Calculations on the reaction chd* → cyclo[CH2CHCHCHCHCH]* + H* on Mo(110) precovered with 5.3 Br per nm² (1.12 nm² cell, chd: 1,3-cyclohexadiene) with r²SCAN+rVV10//rev-vdW-DF2 (remark: the same calculation in rev-vdW-DF2 missed its lab check on clean surfaces' barriers; the layer rearranges into a higher form than its reference, and a lower one may exist; any barrier to entering the layer is left out) yield a transition-state energy referenced to the vapor-phase reactant of -1.42 eV.

With RPBE//rev-vdW-DF2, we obtain for the reaction Ru(CH3)Cp(CO)2* → Ru(CH2)Cp(CO)2* + H* on Ru(0001) precovered with 6.3 CH3 per nm² (cell cross-section 1.59 nm^2) (remark: the barrier may be too high, as the path starts above the reactants' lowest state; the layer rearranges into a higher form than its reference, and a lower one may exist; the search may have missed a lower arrangement of the layer; any barrier to entering the layer is left out) a transition-state energy referenced to the vapor-phase reactant of 2.29 eV.